According to DFT (r2SCAN), Ge$_{i}$ migration in C-type scandium(III) oxide (path: the lowest for long-range travel, charge +4) (remark: a rival form or path lies close; it may have changed its form; not checked against measurements) has a lowest migration barrier over all orientations under +2% biaxial strain in the (001) plane of 1.156 eV.